Relaxed structures from a DFT study of interstitial B at the coincidence interface of Pnma NiSi(010) with Ta-terminated WC-type TaN(0001)

They can include metastable forms and reference structures, such as a clean host or a free molecule. Learned potentials proposed many of the starting structures, and made any amorphous part.

A periodic cell (BN57Ni72Si72Ta76), relaxed in r2SCAN with the first 58 atoms held:
278
Lattice="5.1101 5.5699 0 -15.3303 11.1397 0 -0.7997 1.3897 23.2833" pbc="T T T"
Ni -5.706 10.782 0.133
Si 3.203 4.311 0.188
Ni 1.537 6.147 0.25
Si -11.714 9.911 0.244
Ni -13.407 11.469 0.21
Si -9.02 13.521 0.212
Ni -1.057 0.913 0.331
Si 0.641 2.353 0.281
Si -1.726 4.547 0.31
Si -9.802 7.371 0.289
Si -7.123 8.72 0.261
Ni -8.191 11.133 0.304
Ni -10.764 12.067 0.304
Ni -5.947 6.6 0.428
Ni -0.877 6.773 0.406
Si -4.217 8.342 0.368
Si -1.801 9.191 0.352
Ni -3.2 11.145 0.428
Ni -3.438 6.082 0.469
Si 0.846 8.458 0.471
N -1.903 2.437 19.924
N 2.139 5.364 19.903
N 0.242 7.666 19.917
N -12.416 11.509 19.925
N -9.488 11.824 19.906
N -6.497 12.125 19.926
N -14.309 13.854 19.919
N -11.359 14.149 19.904
N -8.415 14.457 19.9
N -10.294 16.795 19.917
N -3.801 4.75 19.964
N -0.84 5.051 19.951
N -5.695 7.109 19.98
N -2.747 7.384 19.996
N -10.554 9.184 19.959
N -7.588 9.476 19.951
N -4.634 9.766 19.971
N -1.7 10.045 20.001
N -3.565 12.411 19.983
Ta 1.862 7.042 21.324
Ta -7.904 11.197 21.326
Ta -9.766 13.466 21.331
Ta -0.34 1.745 21.382
Ta 0.819 4.392 21.363
Ta -4.139 6.348 21.449
Ta -1.116 6.737 21.421
Ta -5.986 8.781 21.414
Ta -0.087 9.301 21.376
Ta -4.951 11.445 21.409
Ta -12.706 13.131 21.354
Ta -6.839 13.784 21.362
Ta -11.604 15.769 21.408
Ta -8.736 16.132 21.385
Ta -2.147 4.115 21.474
Ta -7.13 6.185 21.466
Ta -8.928 8.512 21.467
Ta -3.072 9.076 21.471
Ta -10.824 10.837 21.452
Ni -10.808 14.224 1.743
Si -9.96 16.373 1.75
Si -7.152 12.472 1.814
Si -12.514 12.717 1.827
Ni -0.78 3.15 1.943
Ni 1.772 3.715 1.895
Si 0.138 5.343 1.932
Si 2.615 7.219 1.95
Si -9.852 10.758 1.92
Ni -8.223 14.827 1.861
Ni -10.773 8.624 1.969
Ni -3.252 3.902 2.143
Si -4.977 5.388 2.104
Si -7.463 6.971 2.117
Ni -5.758 8.616 2.123
Si -2.361 7.164 2.154
Ni -0.657 8.706 2.225
Ni -8.229 9.215 2.191
Si -4.852 10.799 2.184
Ni -3.193 9.313 2.254
Ni -0.769 0.941 3.446
Si 3.465 4.309 3.455
Ni -13.504 11.404 3.503
Ni -10.918 12.105 3.49
Si -9.228 13.604 3.499
Si 0.913 2.452 3.56
Ni 1.785 5.872 3.616
Si -11.793 9.91 3.568
Ni -8.358 11.422 3.631
Si -1.599 4.41 3.706
Ni -0.74 6.575 3.749
Si -9.297 8.002 3.729
Ni -3.315 5.893 3.807
Si -4.218 8.068 3.849
Si 0.951 8.094 3.784
Si -6.7 9.873 3.793
Ni -5.856 12.081 3.756
Ni -5.878 6.555 3.87
Si -1.604 9.956 3.856
Ni -3.32 11.407 3.851
Ni -10.88 14.197 5.145
Si -10.019 16.374 5.112
Ni 1.909 3.73 5.244
Si 2.819 7.152 5.22
Si -10.029 10.846 5.228
Si -12.557 12.69 5.158
Ni -8.325 14.885 5.209
Ni -0.621 3.092 5.275
Si 0.251 5.27 5.338
Ni -10.908 8.649 5.326
Si -7.481 12.708 5.309
Ni -3.164 3.78 5.424
Si -2.331 7.173 5.435
Ni -8.359 9.313 5.37
Si -4.89 5.274 5.489
Si -7.494 7.139 5.499
Ni -5.802 8.65 5.543
Ni -0.641 8.671 5.47
Ni -3.237 9.329 5.5
Si -4.951 10.82 5.475
Ni -0.708 0.926 6.782
Ni -13.528 11.448 6.825
Ni 1.911 5.873 6.907
Ni -8.497 11.446 6.942
Ni -11.004 12.121 6.889
Si -9.329 13.658 6.877
Si -11.807 15.415 6.876
Si 0.847 2.546 7.007
Ni -0.649 6.573 7.025
Si -9.392 8.034 7.04
Si -11.838 9.923 6.957
Si -1.461 4.378 7.052
Ni -3.243 5.859 7.06
Si 1.021 8.061 7.069
Ni -3.353 11.401 7.135
Ni -5.958 12.115 7.087
Ni -5.884 6.553 7.154
Si -4.192 8.077 7.201
Si -6.853 9.913 7.156
Si -1.637 9.916 7.178
Si -10.036 16.447 8.433
Si 3.015 7.124 8.522
Si -12.577 12.655 8.547
Ni -8.343 14.956 8.524
Ni 1.964 3.727 8.576
Ni -3.079 3.774 8.604
Si -2.276 7.152 8.617
Si -10.056 10.908 8.604
Si -7.667 12.75 8.63
Ni -10.846 14.208 8.59
Si -4.86 5.276 8.743
Ni -0.544 8.65 8.748
Ni -8.477 9.221 8.678
Si 0.564 5.542 8.758
Si -7.542 7.123 8.815
Ni -11.04 8.659 8.779
Ni -5.861 8.658 8.798
Si -4.978 10.908 8.756
Ni -3.228 9.324 8.882
Ni -0.56 3.455 8.96
Ni -13.709 11.481 10.186
Ni -3.252 5.753 10.31
Si 1.095 2.55 10.446
Ni -5.881 6.574 10.416
Ni -11.119 12.147 10.355
Si -1.108 5.234 10.545
Ni 2.2 5.457 10.5
Si -9.779 7.673 10.5
Si -12.062 9.96 10.519
Ni -6.495 11.968 10.509
Si -11.991 14.556 10.521
Si -9.438 14.725 10.488
Ni -2.157 2.244 10.627
Si -4.039 3.574 10.628
Si 4.404 5.958 10.573
Ni 0.316 6.974 10.647
Si -4.225 7.975 10.574
Si -7.321 9.701 10.606
Si -1.462 10.012 10.626
Ni -3.212 11.518 10.561
Si -8.821 12.163 10.643
Ni -1.999 7.838 10.742
Ni -9.728 9.944 10.693
Ni -5.052 9.983 10.757
B -0.635 3.349 11.087
Ta -0.33 1.745 12.744
Ta -2.284 4.085 12.701
Ta 0.745 4.368 12.678
Ta -3.072 9.146 12.747
Ta -13.768 10.511 12.707
Ta -12.682 13.157 12.653
Ta -9.733 13.478 12.727
Ta -6.701 13.799 12.661
Ta -7.023 6.111 12.786
Ta -4.102 6.418 12.755
Ta -1.181 6.678 12.817
Ta 1.792 6.981 12.752
Ta -8.813 8.505 12.77
Ta -5.958 8.747 12.766
Ta -0.14 9.295 12.795
Ta -10.783 10.899 12.77
Ta -7.823 11.158 12.78
Ta -4.896 11.48 12.769
Ta -11.639 15.827 12.766
N -1.937 2.413 14.184
N 1.033 2.723 14.172
N -3.847 4.752 14.219
N -0.866 5.027 14.194
N 2.106 5.35 14.186
N -8.63 6.829 14.235
N -5.681 7.102 14.237
N -2.771 7.415 14.218
N 0.203 7.661 14.235
N -10.499 9.182 14.18
N -7.53 9.47 14.234
N -4.636 9.771 14.217
N -1.691 10.049 14.246
N -12.408 11.502 14.177
N -9.427 11.814 14.216
N -6.47 12.125 14.203
N -11.347 14.146 14.175
N -8.348 14.449 14.17
N -10.252 16.779 14.192
Ta -0.32 1.735 15.608
Ta -2.218 4.072 15.621
Ta 0.75 4.369 15.602
Ta 1.824 7.008 15.623
Ta -8.914 8.492 15.644
Ta -10.801 10.834 15.623
Ta -7.835 11.135 15.637
Ta -4.885 11.425 15.648
Ta -12.691 13.17 15.594
Ta -9.725 13.473 15.61
Ta -6.76 13.774 15.604
Ta -11.617 15.806 15.614
Ta -8.652 16.107 15.604
Ta -7.047 6.139 15.669
Ta -4.095 6.42 15.652
Ta -1.146 6.708 15.653
Ta -5.964 8.779 15.656
Ta -3.022 9.066 15.657
Ta -0.066 9.348 15.656
N 2.1 5.348 17.05
N -14.303 13.857 17.044
N -11.345 14.149 17.043
N -8.381 14.452 17.046
N -1.931 2.425 17.058
N -3.821 4.76 17.091
N -0.863 5.05 17.072
N -5.698 7.111 17.108
N -2.751 7.402 17.103
N 0.211 7.693 17.083
N -10.535 9.176 17.068
N -7.574 9.467 17.087
N -4.62 9.756 17.099
N -1.673 10.041 17.11
N -12.418 11.514 17.05
N -9.459 11.811 17.06
N -6.495 12.115 17.07
N -3.541 12.401 17.101
N -10.267 16.788 17.05
Ta -0.323 1.744 18.494
Ta -2.205 4.082 18.529
Ta 0.756 4.376 18.498
Ta -1.135 6.714 18.533
Ta 1.834 7.015 18.492
Ta -8.931 8.495 18.54
Ta -5.974 8.778 18.543
Ta -0.058 9.352 18.533
Ta -10.818 10.832 18.516
Ta -7.856 11.131 18.502
Ta -4.897 11.424 18.534
Ta -12.699 13.175 18.485
Ta -9.743 13.474 18.48
Ta -6.78 13.775 18.503
Ta -11.622 15.814 18.494
Ta -8.663 16.11 18.495
Ta -7.052 6.138 18.561
Ta -4.093 6.422 18.553
Ta -3.018 9.063 18.561

A periodic cell (BN57Ni72Si72Ta76), relaxed in r2SCAN with the first 58 atoms held:
278
Lattice="5.1101 5.5699 0 -15.3303 11.1397 0 -0.7997 1.3897 23.2833" pbc="T T T"
Ni -5.706 10.782 0.133
Si 3.203 4.311 0.188
Ni 1.537 6.147 0.25
Si -11.714 9.911 0.244
Ni -13.407 11.469 0.21
Si -9.02 13.521 0.212
Ni -1.057 0.913 0.331
Si 0.641 2.353 0.281
Si -1.726 4.547 0.31
Si -9.802 7.371 0.289
Si -7.123 8.72 0.261
Ni -8.191 11.133 0.304
Ni -10.764 12.067 0.304
Ni -5.947 6.6 0.428
Ni -0.877 6.773 0.406
Si -4.217 8.342 0.368
Si -1.801 9.191 0.352
Ni -3.2 11.145 0.428
Ni -3.438 6.082 0.469
Si 0.846 8.458 0.471
N -1.903 2.437 19.924
N 2.139 5.364 19.903
N 0.242 7.666 19.917
N -12.416 11.509 19.925
N -9.488 11.824 19.906
N -6.497 12.125 19.926
N -14.309 13.854 19.919
N -11.359 14.149 19.904
N -8.415 14.457 19.9
N -10.294 16.795 19.917
N -3.801 4.75 19.964
N -0.84 5.051 19.951
N -5.695 7.109 19.98
N -2.747 7.384 19.996
N -10.554 9.184 19.959
N -7.588 9.476 19.951
N -4.634 9.766 19.971
N -1.7 10.045 20.001
N -3.565 12.411 19.983
Ta 1.862 7.042 21.324
Ta -7.904 11.197 21.326
Ta -9.766 13.466 21.331
Ta -0.34 1.745 21.382
Ta 0.819 4.392 21.363
Ta -4.139 6.348 21.449
Ta -1.116 6.737 21.421
Ta -5.986 8.781 21.414
Ta -0.087 9.301 21.376
Ta -4.951 11.445 21.409
Ta -12.706 13.131 21.354
Ta -6.839 13.784 21.362
Ta -11.604 15.769 21.408
Ta -8.736 16.132 21.385
Ta -2.147 4.115 21.474
Ta -7.13 6.185 21.466
Ta -8.928 8.512 21.467
Ta -3.072 9.076 21.471
Ta -10.824 10.837 21.452
Ni -10.804 14.223 1.747
Si -7.154 12.469 1.826
Si -12.505 12.709 1.831
Si -9.954 16.372 1.754
Ni -0.775 3.15 1.947
Ni 1.782 3.713 1.899
Si 0.147 5.343 1.931
Si -9.849 10.757 1.925
Ni -8.219 14.823 1.868
Si 2.619 7.218 1.951
Ni -10.771 8.623 1.973
Ni -3.251 3.902 2.141
Si -4.984 5.385 2.102
Si -7.459 6.965 2.122
Ni -5.757 8.614 2.127
Si -2.361 7.168 2.151
Ni -0.657 8.707 2.222
Ni -8.229 9.209 2.199
Si -4.854 10.8 2.189
Ni -3.194 9.314 2.253
Ni -0.758 0.943 3.449
Si 3.484 4.312 3.461
Ni -13.492 11.403 3.518
Ni -10.909 12.1 3.503
Si -9.225 13.605 3.512
Si 0.932 2.448 3.557
Ni 1.798 5.872 3.621
Si -11.791 9.9 3.581
Ni -8.357 11.417 3.646
Si -1.598 4.426 3.693
Ni -0.737 6.58 3.744
Si -9.297 7.992 3.737
Ni -3.321 5.896 3.795
Si 0.952 8.088 3.774
Si -6.698 9.86 3.807
Ni -5.856 12.071 3.774
Ni -5.874 6.55 3.875
Si -4.214 8.07 3.856
Si -1.602 9.946 3.862
Ni -3.315 11.397 3.858
Si -10.011 16.392 5.132
Ni -0.619 3.091 5.236
Ni 1.936 3.738 5.237
Si 2.821 7.157 5.229
Si -10.023 10.84 5.246
Si -12.525 12.686 5.173
Ni -10.861 14.211 5.173
Ni -8.328 14.878 5.232
Si 0.273 5.283 5.332
Ni -10.906 8.64 5.339
Si -7.49 12.71 5.326
Ni -3.176 3.788 5.397
Si -2.329 7.163 5.438
Ni -8.355 9.298 5.377
Si -4.89 5.274 5.497
Si -7.478 7.119 5.513
Ni -0.634 8.668 5.477
Ni -3.224 9.311 5.523
Si -4.939 10.8 5.482
Ni -5.79 8.631 5.559
Ni -0.698 0.957 6.818
Ni -13.513 11.433 6.834
Si 0.928 2.481 6.892
Ni 1.919 5.898 6.908
Ni -11 12.112 6.934
Si -9.373 13.672 6.936
Si -11.767 15.429 6.908
Si -1.496 4.412 6.953
Ni -0.65 6.586 7.02
Si -9.371 8.003 7.038
Si -11.829 9.911 6.967
Ni -8.493 11.435 6.95
Ni -3.245 5.859 7.089
Si 1.039 8.089 7.093
Ni -3.334 11.37 7.145
Ni -5.949 12.094 7.087
Ni -5.859 6.519 7.183
Si -4.162 8.042 7.228
Si -6.847 9.895 7.161
Si -1.617 9.879 7.21
Ni 1.944 3.762 8.415
Si 2.994 7.187 8.536
Ni -8.332 14.947 8.531
Si -10.031 16.43 8.463
Ni -0.504 3.284 8.613
Si -10.038 10.855 8.597
Si -12.604 12.676 8.583
Si -7.652 12.745 8.618
Ni -3.023 3.807 8.676
Si 0.454 5.454 8.704
Si -2.206 7.027 8.735
Ni -8.459 9.187 8.686
Si -4.837 5.241 8.797
Si -7.532 7.085 8.828
Ni -11.01 8.624 8.759
Ni -5.852 8.625 8.804
Ni -0.524 8.619 8.798
Si -4.965 10.873 8.75
Ni -10.918 14.23 8.793
Ni -3.227 9.29 8.896
Ni -13.65 11.455 10.181
Ni 2.21 5.938 10.346
Si 0.728 2.471 10.449
Ni -3.268 5.65 10.434
Ni -5.887 6.528 10.435
Ni -11.049 12.05 10.355
Si -1.175 4.784 10.498
Si -9.744 7.673 10.493
Si -12.003 9.915 10.502
Ni -6.439 11.95 10.489
Si -9.294 14.706 10.531
Si -12.704 14.989 10.497
Ni -1.676 2.539 10.647
Si 4.454 5.985 10.585
Ni 0.017 6.737 10.559
Si -4.265 7.949 10.591
Si 1.192 8.729 10.637
Si -7.301 9.688 10.612
Si -1.491 9.989 10.61
Ni -3.218 11.501 10.579
Si -8.732 12.135 10.645
Ni -9.676 9.934 10.7
Ni -2.085 7.855 10.786
Ni -5.048 9.968 10.761
B -11.134 13.983 11.008
Ta 0.716 4.386 12.61
Ta -12.69 13.172 12.598
Ta 1.786 7.013 12.702
Ta -13.759 10.552 12.718
Ta -9.718 13.464 12.725
Ta -6.699 13.788 12.651
Ta -11.623 15.807 12.729
Ta -0.37 1.747 12.81
Ta -2.303 4.085 12.766
Ta -7.026 6.106 12.789
Ta -4.106 6.427 12.781
Ta -1.203 6.635 12.786
Ta -8.813 8.499 12.779
Ta -5.961 8.745 12.777
Ta -3.074 9.155 12.758
Ta -0.117 9.324 12.755
Ta -10.789 10.868 12.773
Ta -7.813 11.144 12.795
Ta -4.897 11.475 12.773
N 2.085 5.347 14.138
N -1.951 2.409 14.199
N 1.02 2.728 14.154
N -3.858 4.76 14.232
N -0.884 5.031 14.203
N -8.633 6.826 14.24
N -5.687 7.103 14.25
N -2.768 7.414 14.22
N 0.189 7.665 14.194
N -10.502 9.181 14.181
N -7.533 9.465 14.245
N -4.64 9.77 14.227
N -1.691 10.043 14.242
N -12.412 11.521 14.163
N -9.429 11.805 14.219
N -6.468 12.121 14.21
N -11.352 14.143 14.16
N -8.353 14.458 14.162
N -10.264 16.781 14.192
Ta -0.327 1.736 15.621
Ta -2.223 4.072 15.636
Ta 0.745 4.37 15.58
Ta -1.148 6.71 15.642
Ta 1.815 7.005 15.606
Ta -8.918 8.49 15.649
Ta -0.071 9.348 15.645
Ta -10.804 10.836 15.623
Ta -7.839 11.134 15.641
Ta -12.697 13.174 15.58
Ta -9.729 13.473 15.606
Ta -6.765 13.775 15.603
Ta -11.623 15.807 15.598
Ta -8.656 16.109 15.602
Ta -7.05 6.137 15.671
Ta -4.099 6.423 15.662
Ta -5.968 8.779 15.663
Ta -3.024 9.065 15.659
Ta -4.888 11.424 15.653
N 2.096 5.347 17.036
N -12.422 11.518 17.045
N -14.303 13.862 17.039
N -11.352 14.152 17.033
N -8.384 14.454 17.043
N -10.271 16.785 17.048
N -1.937 2.421 17.06
N -3.825 4.758 17.094
N -0.863 5.052 17.07
N -5.701 7.111 17.112
N -2.751 7.402 17.104
N 0.209 7.693 17.074
N -10.539 9.178 17.068
N -7.578 9.466 17.091
N -4.622 9.756 17.103
N -1.673 10.04 17.11
N -9.463 11.812 17.06
N -6.498 12.116 17.071
N -3.544 12.401 17.104
Ta -0.325 1.744 18.494
Ta -2.206 4.081 18.531
Ta 0.755 4.377 18.492
Ta -1.135 6.714 18.53
Ta 1.832 7.013 18.487
Ta -8.933 8.495 18.542
Ta -5.976 8.777 18.545
Ta -0.059 9.351 18.531
Ta -10.82 10.834 18.516
Ta -7.858 11.132 18.504
Ta -4.898 11.424 18.537
Ta -12.701 13.176 18.481
Ta -9.746 13.476 18.478
Ta -6.782 13.776 18.503
Ta -11.624 15.814 18.489
Ta -8.665 16.11 18.494
Ta -7.053 6.137 18.562
Ta -4.094 6.421 18.555
Ta -3.018 9.063 18.562

A periodic cell (BN57Ni72Si72Ta76), relaxed in r2SCAN with the first 58 atoms held:
278
Lattice="5.1101 5.5699 0 -15.3303 11.1397 0 -0.7997 1.3897 23.2833" pbc="T T T"
Ni -5.706 10.782 0.133
Si 3.203 4.311 0.188
Ni 1.537 6.147 0.25
Si -11.714 9.911 0.244
Ni -13.407 11.469 0.21
Si -9.02 13.521 0.212
Ni -1.057 0.913 0.331
Si 0.641 2.353 0.281
Si -1.726 4.547 0.31
Si -9.802 7.371 0.289
Si -7.123 8.72 0.261
Ni -8.191 11.133 0.304
Ni -10.764 12.067 0.304
Ni -5.947 6.6 0.428
Ni -0.877 6.773 0.406
Si -4.217 8.342 0.368
Si -1.801 9.191 0.352
Ni -3.2 11.145 0.428
Ni -3.438 6.082 0.469
Si 0.846 8.458 0.471
N -1.903 2.437 19.924
N 2.139 5.364 19.903
N 0.242 7.666 19.917
N -12.416 11.509 19.925
N -9.488 11.824 19.906
N -6.497 12.125 19.926
N -14.309 13.854 19.919
N -11.359 14.149 19.904
N -8.415 14.457 19.9
N -10.294 16.795 19.917
N -3.801 4.75 19.964
N -0.84 5.051 19.951
N -5.695 7.109 19.98
N -2.747 7.384 19.996
N -10.554 9.184 19.959
N -7.588 9.476 19.951
N -4.634 9.766 19.971
N -1.7 10.045 20.001
N -3.565 12.411 19.983
Ta 1.862 7.042 21.324
Ta -7.904 11.197 21.326
Ta -9.766 13.466 21.331
Ta -0.34 1.745 21.382
Ta 0.819 4.392 21.363
Ta -4.139 6.348 21.449
Ta -1.116 6.737 21.421
Ta -5.986 8.781 21.414
Ta -0.087 9.301 21.376
Ta -4.951 11.445 21.409
Ta -12.706 13.131 21.354
Ta -6.839 13.784 21.362
Ta -11.604 15.769 21.408
Ta -8.736 16.132 21.385
Ta -2.147 4.115 21.474
Ta -7.13 6.185 21.466
Ta -8.928 8.512 21.467
Ta -3.072 9.076 21.471
Ta -10.824 10.837 21.452
Ni -10.796 14.214 1.741
Si -9.955 16.364 1.744
Si -7.121 12.444 1.807
Si -12.502 12.706 1.827
Ni -0.781 3.137 1.943
Ni 1.778 3.708 1.892
Si 0.138 5.33 1.925
Si -9.843 10.739 1.911
Ni -8.214 14.818 1.859
Si 2.617 7.207 1.951
Ni -10.766 8.611 1.968
Ni -3.256 3.885 2.147
Si -4.984 5.367 2.096
Si -7.463 6.941 2.127
Ni -5.758 8.584 2.129
Si -2.364 7.135 2.165
Ni -0.662 8.683 2.223
Ni -8.23 9.182 2.196
Si -4.852 10.767 2.185
Ni -3.196 9.283 2.256
Ni -0.76 0.927 3.45
Si 3.493 4.302 3.442
Si 0.933 2.419 3.534
Ni -13.488 11.38 3.496
Ni -10.897 12.081 3.484
Si -9.207 13.578 3.488
Ni 1.795 5.846 3.606
Si -11.781 9.884 3.568
Ni -8.346 11.39 3.622
Si -1.605 4.39 3.701
Ni -0.741 6.547 3.746
Si -9.292 7.954 3.729
Ni -3.33 5.855 3.819
Si 0.948 8.056 3.774
Si -6.698 9.824 3.807
Ni -5.85 12.033 3.77
Ni -5.884 6.507 3.875
Si -4.224 8.032 3.859
Si -1.612 9.902 3.87
Ni -3.319 11.358 3.865
Si -12.518 12.661 5.14
Ni -10.851 14.185 5.133
Si -9.997 16.369 5.122
Ni -0.611 3.049 5.228
Ni 1.943 3.705 5.192
Si 2.82 7.114 5.228
Si -10.008 10.799 5.217
Ni -8.311 14.853 5.201
Si 0.272 5.234 5.314
Ni -10.896 8.604 5.322
Si -7.478 12.673 5.307
Ni -3.189 3.726 5.416
Si -2.333 7.119 5.442
Ni -8.353 9.254 5.375
Si -4.923 5.211 5.497
Si -7.486 7.071 5.524
Ni -0.642 8.61 5.482
Ni -3.236 9.261 5.536
Si -4.945 10.756 5.484
Ni -5.804 8.583 5.563
Ni -0.686 0.941 6.808
Ni -13.491 11.395 6.803
Si 0.987 2.455 6.883
Ni 1.924 5.813 6.896
Ni -8.491 11.4 6.939
Ni -10.975 12.076 6.872
Si -9.316 13.624 6.869
Si -11.778 15.395 6.864
Si -1.483 4.328 6.956
Ni -3.266 5.768 7.04
Ni -0.651 6.508 7.024
Si -9.388 7.971 7.045
Si -11.813 9.873 6.953
Si 1.025 8.002 7.108
Ni -5.961 12.059 7.082
Ni -5.883 6.446 7.208
Si -4.198 7.969 7.216
Si -1.636 9.796 7.236
Si -6.866 9.852 7.163
Ni -3.346 11.323 7.152
Si -10.011 16.414 8.427
Ni 2.018 3.644 8.547
Si -12.535 12.594 8.537
Ni -8.33 14.915 8.516
Ni -0.485 3.125 8.574
Ni -3.007 3.713 8.637
Si 0.474 5.248 8.622
Si 2.986 7.004 8.58
Si -10.046 10.873 8.609
Si -7.661 12.71 8.618
Ni -10.836 14.172 8.587
Si -2.271 6.917 8.666
Ni -8.487 9.154 8.702
Si -4.994 10.838 8.737
Si -4.842 5.13 8.783
Si -7.564 7.049 8.834
Ni -11.031 8.614 8.775
Ni -5.886 8.585 8.815
Ni -0.562 8.505 8.855
Ni -3.282 9.224 8.88
Ni -13.649 11.443 10.151
Si 0.877 2.524 10.443
Si -1.192 4.623 10.436
Ni 2.291 5.575 10.396
Ni -5.917 6.412 10.4
Ni 0.018 6.446 10.403
Ni -11.116 12.124 10.356
Ni -3.313 5.513 10.464
Si -9.768 7.657 10.503
Si -12.057 9.911 10.516
Ni -6.507 11.975 10.508
Si -12.061 14.542 10.496
Si -9.471 14.705 10.476
Ni -1.673 2.399 10.626
Si -4.402 7.945 10.588
Si -7.354 9.7 10.618
Si -1.589 9.895 10.607
Ni -3.254 11.458 10.577
Si -8.829 12.163 10.643
Si -10.813 17.077 10.594
Si -3.735 3.252 10.678
Ni -2.247 7.681 10.707
Ni -9.733 9.931 10.704
Ni -5.11 9.985 10.758
B -0.393 8.158 11.132
Ta 0.705 4.421 12.639
Ta -12.738 13.172 12.629
Ta 1.784 7.01 12.676
Ta -13.809 10.525 12.685
Ta -9.757 13.477 12.722
Ta -6.714 13.806 12.662
Ta -11.667 15.833 12.737
Ta -0.345 1.76 12.782
Ta -2.255 4.108 12.775
Ta -7.032 6.116 12.775
Ta -4.078 6.473 12.776
Ta -1.172 6.736 12.802
Ta -8.828 8.514 12.782
Ta -5.978 8.763 12.783
Ta -3.079 9.152 12.763
Ta -10.811 10.907 12.767
Ta -7.836 11.167 12.786
Ta -4.909 11.487 12.774
Ta -0.094 9.452 12.854
N 2.079 5.371 14.147
N -1.944 2.425 14.186
N 1.017 2.737 14.165
N -0.859 5.064 14.207
N -8.638 6.839 14.238
N -5.687 7.125 14.25
N -2.749 7.445 14.234
N 0.195 7.725 14.214
N -10.511 9.191 14.182
N -7.543 9.481 14.242
N -4.641 9.786 14.223
N -12.431 11.511 14.159
N -9.443 11.821 14.212
N -6.48 12.132 14.206
N -11.372 14.155 14.153
N -8.366 14.46 14.157
N -10.278 16.794 14.186
N -3.804 4.799 14.264
N -1.681 10.072 14.265
Ta -0.329 1.746 15.617
Ta -2.209 4.092 15.64
Ta 0.745 4.386 15.588
Ta 1.819 7.026 15.605
Ta -8.925 8.502 15.648
Ta -10.814 10.843 15.62
Ta -7.847 11.145 15.639
Ta -12.705 13.181 15.583
Ta -9.739 13.482 15.602
Ta -6.772 13.783 15.602
Ta -11.63 15.816 15.601
Ta -8.666 16.115 15.596
Ta -7.049 6.156 15.675
Ta -4.091 6.447 15.669
Ta -1.136 6.735 15.653
Ta -5.97 8.793 15.664
Ta -3.021 9.087 15.666
Ta -0.06 9.376 15.677
Ta -4.891 11.437 15.653
N 2.096 5.359 17.038
N -12.428 11.521 17.043
N -14.306 13.868 17.04
N -11.355 14.157 17.034
N -8.39 14.459 17.04
N -10.274 16.792 17.046
N -1.936 2.432 17.06
N -3.815 4.777 17.105
N -0.859 5.067 17.076
N -5.701 7.124 17.114
N -2.747 7.418 17.11
N 0.217 7.704 17.082
N -10.544 9.184 17.067
N -7.581 9.475 17.089
N -4.622 9.767 17.104
N -1.673 10.056 17.119
N -9.469 11.819 17.057
N -6.503 12.122 17.07
N -3.546 12.411 17.104
Ta -0.325 1.747 18.494
Ta -2.203 4.088 18.534
Ta 0.756 4.381 18.495
Ta -1.134 6.721 18.534
Ta 1.834 7.019 18.489
Ta -8.935 8.5 18.542
Ta -5.977 8.784 18.546
Ta -0.057 9.359 18.539
Ta -10.823 10.837 18.515
Ta -7.86 11.136 18.503
Ta -4.9 11.429 18.537
Ta -12.703 13.179 18.482
Ta -9.748 13.479 18.478
Ta -6.784 13.779 18.503
Ta -11.625 15.817 18.489
Ta -8.668 16.113 18.492
Ta -7.054 6.145 18.565
Ta -4.092 6.43 18.56
Ta -3.018 9.071 18.566
